According to r²SCAN-D4//ωB97X-D3(BJ), the gas-phase dissociation Ru(PMe3) → Ru + PMe3 (remark: not checked against measurements; an atom's spin-orbit lowering may be too small) has a BDE at 0 K of 1.55 eV.
At the ωB97M-V/SMD//B3LYP-D4 level, the aqueous cleavage of the Si-Ge bond of Si(GeH3)(OH)2-GeH3 (a cluster model of SiGe) by NH2O⁻ (3 further explicit waters, etchant at 1 mol/L, associative path) (remark: this method missed its lab check) shows a relative free energy of the product complex (PC) at 25 °C, with the sum of the isolated reactants set to zero of -103.3 kJ mol⁻¹.
According to transition-state theory with Eckart tunneling on ωB97M-V//ωB97X-D3(BJ), the gas-phase ligand exchange WH2Cp2 + Al(CH3)3 → WH(CH3)Cp2 + AlH(CH3)2 (remark: not checked against measurements) has a log10 of the high-pressure-limit rate constant (cm³ molecule⁻¹ s⁻¹) at 100 °C of -37.4, a log10 of the high-pressure-limit rate constant (cm³ molecule⁻¹ s⁻¹) at 200 °C of -32.8, a log10 of the high-pressure-limit rate constant (cm³ molecule⁻¹ s⁻¹) at 300 °C of -29.7 and a log10 of the high-pressure-limit rate constant (cm³ molecule⁻¹ s⁻¹) at 400 °C of -27.6.
According to harmonic transition-state theory on optB88-vdW//rev-vdW-DF2, the reaction Al(CH3)(Cp)* → Al(Cp)* + CH3* on Al/Co-terminated CoAl(110) (remark: the same calculation in rev-vdW-DF2 missed its lab check on barriers) has a log10 of the forward rate constant in s⁻¹ at 200 °C of 0.3, a log10 of the forward rate constant in s⁻¹ at 300 °C of 2.3, a log10 of the forward rate constant in s⁻¹ at 400 °C of 3.7 and a log₁₀(k_−1/s⁻¹), reverse step, per site with θ = 1 for each reacting adsorbate, T = 300 °C of 3.3.
According to ωB97X-D3(BJ), the gas-phase formation of Al(CH3)2I and AlClI2 from Al(CH3)2Cl and AlI3 via ligand exchange has a reacting Al-Cl bond length in reactant 1 of 2.11 Å, a Mayer bond order of the first reactant's reacting aluminum–chlorine bond of 1.14, a q_Hirshfeld(Al) in the first reactant of 0.58 e, a separation between the Al and I atoms of the second reactant's reacting bond of 2.43 Å, a Mayer bond order in reactant 2 of the Al–I bond involved in the reaction of 1.29 and a Hirshfeld atomic charge q(Al) in the second reactant of 0.35 e.
At the PBEsol level, rock salt ZnO with uncompensated vacancies on 2.08% of the O sites (stress-free, Zn48O47 cell) (remark: not checked against measurements) shows a lattice parameter a of 4.263 Å.
At the r²SCAN molecular dynamics level, one impact of a neutral 25 eV Ar atom on pristine Si0.5Ge0.5(100) in the p(2×2) asymmetric-dimer configuration (incident along the normal, on a line that passes 0.80 Å from Ge at the top and 1.81 Å from Ge 1.5 Å below the top, slab at 0 K, depths below the host's highest atom, negative above it) (remark: one trajectory, not a mean) shows a projectile's kinetic energy 1.2 fs into the simulation of 24.99 eV, a projectile's kinetic energy 7.1 fs into the simulation of 24.86 eV, a projectile's kinetic energy 13.1 fs into the simulation of 24.14 eV, a projectile's kinetic energy 19.2 fs into the simulation of 21.16 eV, a projectile's kinetic energy 26.2 fs into the simulation of 11.34 eV and a projectile's kinetic energy 28 fs into the simulation of 8.89 eV.
According to HSE06 on r²SCAN+rVV10 geometries, Sr-doped tetragonal (P42/nmc) HfO2 with Sr on 3.12% of cation sites and compensating vacancies on 1.56% of O sites (stress-free, one quasi-random Hf31SrO63 cell) (remark: not checked against measurements; the tetragonal cell is distorted, and is tetragonal only on average) has a calculated VBM–CBM gap (counting any defect levels) of 5.93 eV.
At the r2SCAN level, a substitutional Te atom adjacent to a monovacancy in diamond cubic silicon [Fd-3m] (in the lowest form on its migration path) (remark: this method missed its lab check) shows an algebraically smallest eigenvalue of P_ij, the elastic dipole tensor, in the 0 charge state (positive if the crystal expands) of -3.6 eV, an intermediate principal elastic dipole component, charge 0 (sign convention: positive = expansive) of -3.6 eV and a largest eigenvalue of the defect force-dipole tensor at charge 0 (positive when the defect expands the lattice) of 1.8 eV.
According to HSE06 ΔSCF, a Si atom (bonded to 3 C at 2.00 to 2.02 Å; 0.0 Å from the defect's centre; 0.5 Å into the 4H-SiC from the interface at the Si face (0001) of 4H-SiC) at a Si dangling bond (backed by three C) (charge -1; 0.5 Å into the 4H-SiC from the interface at the Si face (0001) of 4H-SiC) in a stack of nitrided SiO2 on the polar faces of 4H-SiC (remark: atoms' shifts narrowly missed their lab check; one small model of the interface; the frozen core made Si's shifts 12% too large in test molecules) has an E_B(Si 2p) − ⟨E_B⟩(Si 2p inside defect-free 4H-SiC) of -2.12 eV.
At the r²SCAN+rVV10 level, MgCp2 adsorbed on bare rutile TiO2(110) (coverage 0.87 per nm², intact) (remark: not checked against measurements; partly dissociated, with a bond stretched by over 18%; depends on the slab's thickness) shows a ΔE_ads (negative means binding) of -1.78 eV.
According to r²SCAN+rVV10//rev-vdW-DF2, the reaction CCHCHCHCC* → CHCHCHC* + C2* on Si-terminated tetragonal WSi2(112) (remark: the same calculation in rev-vdW-DF2 missed its lab check) has a reaction barrier measured from the adsorbed reactant of 1.90 eV.